Computed values

crystal; case; theory; remark; result
the reaction SiH4* + F* → SiH3* + HF* on W(110); -; harmonic transition-state theory on r2SCAN+rVV10//rev-vdW-DF2; "the same calculation in rev-vdW-DF2 missed its lab check on barriers; probably too high; only an estimate, as no saddle converged"; "log₁₀(k_1/s⁻¹), forward step, per site with θ = 1 for each adsorbed reactant, T = 200 °C -1.2; log₁₀(k_1/s⁻¹), forward step, per site with θ = 1 for each adsorbed reactant, T = 300 °C 1.6; log₁₀(k_1/s⁻¹), forward step, per site with θ = 1 for each adsorbed reactant, T = 400 °C 3.6"
breakdown of CH3C(CH)NCCHN already adsorbed on Co/Si-terminated CoSi(100) into CH3C(CH)NC* and HCN*; -; harmonic transition-state theory on rev-vdW-DF2; this method missed its lab check on barriers; "log10 of the forward rate constant in s⁻¹ at 200 °C 1.9; log10 of the forward rate constant in s⁻¹ at 300 °C 4.0; log10 of the forward rate constant in s⁻¹ at 400 °C 5.5; log10 of the reverse rate constant in s⁻¹ at 300 °C, per site at unit coverages 4.7"
surface reaction Ta(CH3)3Cl2(ads) + AlH2(ads) → Ta(CH3)3Cl(ads) + AlH2Cl(ads) on Al-terminated Al3Ta(110); -; harmonic transition-state theory on RPBE//rev-vdW-DF2; "an adsorbed state has a lower form, perhaps behind a barrier; the path may rise further; only an estimate, as no saddle converged"; "log₁₀(k_1/s⁻¹), forward step, per site with θ = 1 for each adsorbed reactant, T = 200 °C 6.7; log₁₀(k_1/s⁻¹), forward step, per site with θ = 1 for each adsorbed reactant, T = 300 °C 7.4; log₁₀(k_1/s⁻¹), forward step, per site with θ = 1 for each adsorbed reactant, T = 400 °C 7.9"
splitting of CHNH* into CH* and NH* on the CoSi2(111) surface with silicon as the outermost layer; -; harmonic transition-state theory on RPBE//rev-vdW-DF2; -; "log10 of the forward rate constant in s⁻¹ at 200 °C -0.8; log10 of the forward rate constant in s⁻¹ at 300 °C 1.7; log10 of the forward rate constant in s⁻¹ at 400 °C 3.5; log10 of the reverse rate constant in s⁻¹ at 300 °C, per site at unit coverages 9.7"
loss of a C atom from CCCCC* to the Mo(110) surface, leaving CCCC* + C*; -; harmonic transition-state theory on RPBE//rev-vdW-DF2; -; "log10 of the forward rate constant in s⁻¹ at 200 °C 4.6; log10 of the forward rate constant in s⁻¹ at 300 °C 6.1; log10 of the forward rate constant in s⁻¹ at 400 °C 7.2; log10 of the reverse rate constant in s⁻¹ at 300 °C, per site at unit coverages 0.5"
surface reaction between Zn(C2H5)* and IrF6* giving Zn(C2H5)F* and IrF5* on iridium (111); -; harmonic transition-state theory on RPBE//rev-vdW-DF2; a lower minimum lies just before the saddle; "log₁₀(k_1/s⁻¹), forward step, per site with θ = 1 for each adsorbed reactant, T = 200 °C 2.6; log₁₀(k_1/s⁻¹), forward step, per site with θ = 1 for each adsorbed reactant, T = 300 °C 4.4; log₁₀(k_1/s⁻¹), forward step, per site with θ = 1 for each adsorbed reactant, T = 400 °C 5.7"
reaction Al(CH3)2(Cp)* → Al(CH3)(Cp)* + CH3* on Al/Rh-terminated RhAl(110); -; harmonic transition-state theory on rev-vdW-DF2; this method missed its lab check on barriers; "log10 of the forward rate constant in s⁻¹ at 200 °C 11.6; log10 of the forward rate constant in s⁻¹ at 300 °C 11.8; log10 of the forward rate constant in s⁻¹ at 400 °C 12.0; log10 of the reverse rate constant in s⁻¹ at 300 °C, per site at unit coverages 9.5; log₁₀ of the surface reaction probability per collision from the gas phase at 300 °C 0.0"
CH2CN* → CHCN* + H* on Ni(111); -; harmonic transition-state theory on r2SCAN+rVV10//rev-vdW-DF2; the same calculation in rev-vdW-DF2 missed its lab check on barriers; "log10 of the forward rate constant in s⁻¹ at 200 °C 4.3; log10 of the forward rate constant in s⁻¹ at 300 °C 5.8; log10 of the forward rate constant in s⁻¹ at 400 °C 6.9; log10 of the reverse rate constant in s⁻¹ at 300 °C, per site at unit coverages 6.6"
reaction Si2H6* → 2 SiH3* on Si/Ti-terminated C54-TiSi2(131) (axes a < b < c); -; harmonic transition-state theory on r2SCAN+rVV10//rev-vdW-DF2; the same calculation in rev-vdW-DF2 missed its lab check on barriers; "log10 of the forward rate constant in s⁻¹ at 200 °C 5.0; log10 of the forward rate constant in s⁻¹ at 300 °C 6.3; log10 of the forward rate constant in s⁻¹ at 400 °C 7.2; log10 of the reverse rate constant in s⁻¹ at 300 °C, per site at unit coverages -5.9; log₁₀ of the surface reaction probability per collision from the gas phase at 300 °C 0.0"
reaction between adsorbed Ti(CH3CH(CH3)O)(NH) and adsorbed atomic hydrogen giving adsorbed Ti(NH) and CH3CH(CH3)OH on the (100) surface of TiN terminated by nitrogen and titanium; -; harmonic transition-state theory on r2SCAN+rVV10//rev-vdW-DF2; "the same calculation in rev-vdW-DF2 missed its lab check on barriers; the saddle is only one stage's, and another may be higher; DFT didn't follow the whole path"; "log₁₀(k_1/s⁻¹), forward step, per site with θ = 1 for each adsorbed reactant, T = 200 °C -13.0; log₁₀(k_1/s⁻¹), forward step, per site with θ = 1 for each adsorbed reactant, T = 300 °C -8.3; log₁₀(k_1/s⁻¹), forward step, per site with θ = 1 for each adsorbed reactant, T = 400 °C -5.0; log10 of the reverse rate constant in s⁻¹ at 300 °C, per site at unit coverages 11.0"
the reaction HCN* → CN* + H* on Al-terminated RuAl(100); -; harmonic transition-state theory on RPBE//rev-vdW-DF2; the saddle has no imaginary mode on a rigid slab; "log10 of the forward rate constant in s⁻¹ at 200 °C 4.9; log10 of the forward rate constant in s⁻¹ at 300 °C 6.5; log10 of the forward rate constant in s⁻¹ at 400 °C 7.7; log10 of the reverse rate constant in s⁻¹ at 300 °C, per site at unit coverages 0.4; log₁₀ of the surface reaction probability per collision from the gas phase at 300 °C -4.2"
the reaction HCO* → CH* + O* on Si-terminated NiSi2(111); -; harmonic transition-state theory on RPBE//rev-vdW-DF2; -; "log10 of the forward rate constant in s⁻¹ at 200 °C 0.4; log10 of the forward rate constant in s⁻¹ at 300 °C 2.7; log10 of the forward rate constant in s⁻¹ at 400 °C 4.3; log10 of the reverse rate constant in s⁻¹ at 300 °C, per site at unit coverages 1.3"
reaction Ru(EtCp)(dmpd)* → Ru(EtCp)* + dmpd* on Ru(0001) precovered with 0.6 (EtCp) per nm²; 1.59 nm² cell, dmpd: 2,4-dimethylpentadienyl; harmonic transition-state theory on RPBE//rev-vdW-DF2; "only an estimate, as no saddle converged; may be too fast, as any rise to the separated fragments isn't counted; the reactant is unbound in this method, so this means little"; "log10 of the forward rate constant in s⁻¹ at 200 °C 2.2; log10 of the forward rate constant in s⁻¹ at 300 °C 4.4; log10 of the forward rate constant in s⁻¹ at 400 °C 6.0"
surface decomposition of CH2NH2* to CHNH2* + H* on the Si termination of TaSi2(10-12); -; harmonic transition-state theory on r2SCAN+rVV10//rev-vdW-DF2; the same calculation in rev-vdW-DF2 missed its lab check on barriers; "log10 of the forward rate constant in s⁻¹ at 200 °C 0.7; log10 of the forward rate constant in s⁻¹ at 300 °C 2.8; log10 of the forward rate constant in s⁻¹ at 400 °C 4.3"
surface decomposition of SiBr2I2* to SiBr2I* + I* on the Si termination of NbSi2(10-12); -; harmonic transition-state theory on optB88-vdW//rev-vdW-DF2; the same calculation in rev-vdW-DF2 missed its lab check on barriers; "log10 of the forward rate constant in s⁻¹ at 200 °C 12.7; log10 of the forward rate constant in s⁻¹ at 300 °C 12.7; log10 of the forward rate constant in s⁻¹ at 400 °C 12.7; log10 of the reverse rate constant in s⁻¹ at 300 °C, per site at unit coverages -1.3; log₁₀ of the surface reaction probability per collision from the gas phase at 300 °C 0.0"
surface dissociation step CHNH* + * → CNH* + H* on Ni/Si-terminated NiSi(111); -; harmonic transition-state theory on RPBE//rev-vdW-DF2; -; "log10 of the forward rate constant in s⁻¹ at 200 °C -1.7; log10 of the forward rate constant in s⁻¹ at 300 °C 1.0; log10 of the forward rate constant in s⁻¹ at 400 °C 2.9; log10 of the reverse rate constant in s⁻¹ at 300 °C, per site at unit coverages 2.6"
H atom transfer from adsorbed CHOH to the Si-terminated (112) surface of tetragonal WSi2, leaving COH*; -; harmonic transition-state theory on rev-vdW-DF2; "this method missed its lab check on barriers; the surface itself rearranges"; "log10 of the forward rate constant in s⁻¹ at 200 °C 2.7; log10 of the forward rate constant in s⁻¹ at 300 °C 4.6; log10 of the forward rate constant in s⁻¹ at 400 °C 5.9"
reaction Mo((CH3)3CN)* → Mo* + (CH3)3CN* on Si-terminated hexagonal MoSi2(10-11); -; harmonic transition-state theory on rev-vdW-DF2; "this method missed its lab check on barriers; the saddle has no imaginary mode on a rigid slab; the barrier may be too low, as DFT didn't follow the whole path"; "log10 of the forward rate constant in s⁻¹ at 200 °C 0.4; log10 of the forward rate constant in s⁻¹ at 300 °C 2.5; log10 of the forward rate constant in s⁻¹ at 400 °C 4.0; log10 of the reverse rate constant in s⁻¹ at 300 °C, per site at unit coverages 7.0"
the reaction SiIOC(CH3)(CHC(CH3)(O))* → acac* + SiI* on Si-terminated PtSi(011) (axes b < a < c); acac: acetylacetonate; harmonic transition-state theory on rev-vdW-DF2; "this method missed its lab check on barriers; a much lower path may exist"; "log10 of the forward rate constant in s⁻¹ at 200 °C -2.2; log10 of the forward rate constant in s⁻¹ at 300 °C 0.7; log10 of the forward rate constant in s⁻¹ at 400 °C 2.8; log10 of the reverse rate constant in s⁻¹ at 300 °C, per site at unit coverages 4.3"
surface reaction between Al(CH3)3Cl* and Rh(CO)2* giving Al(CH3)2Cl* and Rh(CH3)(CO)2* on rhodium (111); -; harmonic transition-state theory on r2SCAN+rVV10//rev-vdW-DF2; "the same calculation in rev-vdW-DF2 missed its lab check on barriers; a pose with a barely broken bond is lower; the barrier may be too low, as DFT didn't follow the whole path; only an estimate, as no saddle converged; the slab's lower magnetic state isn't used"; "log₁₀(k_1/s⁻¹), forward step, per site with θ = 1 for each adsorbed reactant, T = 200 °C 10.0; log₁₀(k_1/s⁻¹), forward step, per site with θ = 1 for each adsorbed reactant, T = 300 °C 10.5; log₁₀(k_1/s⁻¹), forward step, per site with θ = 1 for each adsorbed reactant, T = 400 °C 10.8"
SiCl2 transfer from adsorbed cyclo[C(CH2CH3)(SiCl2)CHCHCHCH] to the Ru/Si-terminated (110) surface of CsCl-type RuSi to leave adsorbed EtCp; -; harmonic transition-state theory on r2SCAN+rVV10//rev-vdW-DF2; the same calculation in rev-vdW-DF2 missed its lab check on barriers; "log10 of the forward rate constant in s⁻¹ at 200 °C 1.2; log10 of the forward rate constant in s⁻¹ at 300 °C 3.5; log10 of the forward rate constant in s⁻¹ at 400 °C 5.1; log10 of the reverse rate constant in s⁻¹ at 300 °C, per site at unit coverages 2.6"
the reaction CHCN* → CH* + CN* on Cu(111); -; harmonic transition-state theory on RPBE//rev-vdW-DF2; -; "log10 of the forward rate constant in s⁻¹ at 200 °C -0.8; log10 of the forward rate constant in s⁻¹ at 300 °C 1.8; log10 of the forward rate constant in s⁻¹ at 400 °C 3.6; log10 of the reverse rate constant in s⁻¹ at 300 °C, per site at unit coverages 4.4"
splitting of SiCl3OH* into SiCl3* and OH* on the Mo5Si3(110) surface with silicon as the outermost layer; -; harmonic transition-state theory on optB88-vdW//rev-vdW-DF2; "the same calculation in rev-vdW-DF2 missed its lab check on barriers; the saddle is mainly another motion than the bond's breaking"; "log10 of the forward rate constant in s⁻¹ at 200 °C 3.8; log10 of the forward rate constant in s⁻¹ at 300 °C 5.2; log10 of the forward rate constant in s⁻¹ at 400 °C 6.2; log10 of the reverse rate constant in s⁻¹ at 300 °C, per site at unit coverages 0.0; log₁₀ of the surface reaction probability per collision from the gas phase at 300 °C -6.8"
breakdown of Ni(PF3)3 already adsorbed on Al/Ni-terminated NiAl(110) into Ni(PF3)2* and PF3*; -; harmonic transition-state theory on r2SCAN+rVV10//rev-vdW-DF2; "the same calculation in rev-vdW-DF2 missed its lab check on barriers; an earlier saddle may be higher"; "log10 of the forward rate constant in s⁻¹ at 200 °C 10.2; log10 of the forward rate constant in s⁻¹ at 300 °C 10.6; log10 of the forward rate constant in s⁻¹ at 400 °C 10.9; log10 of the reverse rate constant in s⁻¹ at 300 °C, per site at unit coverages 7.1"
MoO2NCl* → MoO2N* + Cl* on the Mo/N-terminated β-Mo2N(001) surface; -; harmonic transition-state theory on r2SCAN+rVV10//rev-vdW-DF2; the same calculation in rev-vdW-DF2 missed its lab check on barriers; "log10 of the forward rate constant in s⁻¹ at 200 °C 11.5; log10 of the forward rate constant in s⁻¹ at 300 °C 11.7; log10 of the forward rate constant in s⁻¹ at 400 °C 11.9; log10 of the reverse rate constant in s⁻¹ at 300 °C, per site at unit coverages 9.9"
formation of Al(N(CH3)2)* and F* from Al(N(CH3)2)F* on the IrAl(110) surface terminated by aluminum and iridium; -; harmonic transition-state theory on r2SCAN+rVV10//rev-vdW-DF2; the same calculation in rev-vdW-DF2 missed its lab check on barriers; "log10 of the forward rate constant in s⁻¹ at 200 °C -1.0; log10 of the forward rate constant in s⁻¹ at 300 °C 1.6; log10 of the forward rate constant in s⁻¹ at 400 °C 3.5; log10 of the reverse rate constant in s⁻¹ at 300 °C, per site at unit coverages 11.3"
reaction Rh(acac)(CO)2* → Rh(CO)2* + acac* on Si-terminated MnP-type RhSi(011) (axes b < a < c); acac: acetylacetonate; harmonic transition-state theory on optB88-vdW//rev-vdW-DF2; the same calculation in rev-vdW-DF2 missed its lab check on barriers; "log10 of the forward rate constant in s⁻¹ at 200 °C 12.2; log10 of the forward rate constant in s⁻¹ at 300 °C 12.3; log10 of the forward rate constant in s⁻¹ at 400 °C 12.4; log10 of the reverse rate constant in s⁻¹ at 300 °C, per site at unit coverages 6.0; log₁₀ of the surface reaction probability per collision from the gas phase at 300 °C 0.0"
the reaction Ti(N(CH3)2)2(Cp)* → Ti(N(CH3)2)2* + (Cp)* on Al-terminated Al3Ti(110); -; harmonic transition-state theory on r2SCAN+rVV10//rev-vdW-DF2; "the same calculation in rev-vdW-DF2 missed its lab check on barriers; may include the slab's own magnetism; the saddle has no imaginary mode on a rigid slab; a much lower path may exist; DFT didn't follow the whole path"; "log10 of the forward rate constant in s⁻¹ at 200 °C -5.0; log10 of the forward rate constant in s⁻¹ at 300 °C -1.6; log10 of the forward rate constant in s⁻¹ at 400 °C 0.7; log10 of the reverse rate constant in s⁻¹ at 300 °C, per site at unit coverages -0.4"
decomposition of adsorbed BH2N(C(CH3)(NCH(CH3)2))(CH(CH3)2) to adsorbed N,N'-diisopropylacetamidinate and adsorbed BH2 on Co(0001); iPr-amd: N,N'-diisopropylacetamidinate; harmonic transition-state theory on optB88-vdW//rev-vdW-DF2; the same calculation in rev-vdW-DF2 missed its lab check on barriers; "log10 of the forward rate constant in s⁻¹ at 200 °C 3.6; log10 of the forward rate constant in s⁻¹ at 300 °C 5.4; log10 of the forward rate constant in s⁻¹ at 400 °C 6.6; log10 of the reverse rate constant in s⁻¹ at 300 °C, per site at unit coverages 10.0; log₁₀ of the surface reaction probability per collision from the gas phase at 300 °C 0.0"
elementary step SiI2* → SiI* + I* on the Ni-terminated (100) surface of δ-Ni2Si (axes b < a < c); -; harmonic transition-state theory on rev-vdW-DF2; "this method missed its lab check on barriers; a bond is so stretched that an adsorbate may be little more than its pieces; the saddle has no imaginary mode on a rigid slab"; "log10 of the forward rate constant in s⁻¹ at 200 °C 12.1; log10 of the forward rate constant in s⁻¹ at 300 °C 12.1; log10 of the forward rate constant in s⁻¹ at 400 °C 12.1; log10 of the reverse rate constant in s⁻¹ at 300 °C, per site at unit coverages 8.9"